Simulation summary

Compound, System, Functional, Remark, Film-center-to-bulk ratio of out-of-plane polarization [%]
(0001)-oriented wurtzite AlN between short-circuited titanium-terminated TiC(111) electrodes, "8 cation planes thick, rock-salt TiC strained to fit the film, abrupt single-domain model", r²SCAN+rVV10, not checked against measurements, 101